First-principles data

When LaYIn6 (space group P-6m2, no. 187) is calculated with r²SCAN, the avg. Bader charge (La) is 1.27 e, the avg. Bader charge (Y) is 1.53 e and the avg. Bader charge (In) is -0.47 e.

When Co2ZnAl (space group Fm-3m, no. 225) is calculated with r²SCAN, the avg. Bader charge (Co) is -1.00 e, the avg. Bader charge (Zn) is 0.12 e and the avg. Bader charge (Al) is 1.89 e.

When C11H9BrN2O2 (space group P-1, no. 2) is calculated with r2SCAN+rVV10, the avg. Bader charge (C) is 0.32 e, the avg. Bader charge (H) is 0.19 e, the avg. Bader charge (O) is -1.22 e, the avg. Bader charge (N) is -1.32 e and the avg. Bader charge (Br) is -0.11 e.

We ran r²SCAN on Ra2MgTeO6 (space group Fm-3m, no. 225) and found that its avg. Bader charge (Ra) is 1.62 e, its avg. Bader charge (Mg) is 1.78 e, its avg. Bader charge (Te) is 3.35 e and its avg. Bader charge (O) is -1.40 e.

When Ti6RuSi2 (space group P-62m, no. 189) is calculated with r²SCAN, the avg. Bader charge (Ti) is 1.04 e, the avg. Bader charge (Ru) is -2.36 e and the avg. Bader charge (Si) is -1.94 e.

When CsSeO2Cl (space group P21/m, no. 11) is calculated with r²SCAN, the avg. Bader charge (Cs) is 0.91 e, the avg. Bader charge (Se) is 1.85 e, the avg. Bader charge (Cl) is -0.59 e and the avg. Bader charge (O) is -1.09 e.

We ran r²SCAN on Ti3MoZn (space group Cmcm, no. 63) and found that its avg. Bader charge (Ti) is 0.83 e, its avg. Bader charge (Mo) is -1.42 e and its avg. Bader charge (Zn) is -0.98 e.

When La2ZrO5 (space group Pnma) is calculated with r²SCAN, the avg. Bader charge (La) is 2.15 e, the avg. Bader charge (Zr) is 2.64 e and the avg. Bader charge (O) is -1.39 e.